[LAK on r²SCAN geometries] underdense amorphous InGaZnO4 of density 5.53 g/cm³, O atom (bonded to 2 In and 1 Zn at 1.87 to 2.13 Å), defect-free quenched configuration #2 (remark: such values missed their lab check; a learned potential made the glass): oxygen-17 quadrupolar coupling C_Q = 5.04 MHz
[r²SCAN+rVV10//rev-vdW-DF2] *Mo(HCl)(NH2)Cl3 → *Mo(NH2)Cl3 + *HCl on β-Mo2N(001) (Mo/N-terminated) (remark: this method puts whole depositions too far uphill; may include the slab's own magnetism): reaction energy E_rxn, non-interacting separate adsorbates = -0.07 eV
[HSE06 on r²SCAN+rVV10 geometries] 180°-twisted heterobilayer of HfS2 atop ZrS2 with the stacking sequence AbC BaC, stacking listed bottom to top, anions in uppercase, layers strained to a common in-plane lattice constant (remark: not checked against measurements): computed bandgap = 1.90 eV
[rev-vdW-DF2] In_4 cluster on α-Al2O3(0001) hydroxylated with 15.3 bridging OH per nm², most stable configuration found, no reaction with the surface (remark: the same calculation in r2SCAN+rVV10 missed its lab check): cluster binding energy per atom vs. separated adatoms on the surface (positive = bound) = 0.73 eV, energy cost of splitting off one atom as an isolated adatom = 1.43 eV, binding energy per atom relative to free atoms (positive = bound) = 1.60 eV, ΔE of fission into supported clusters of size 2 and 2 = 1.69 eV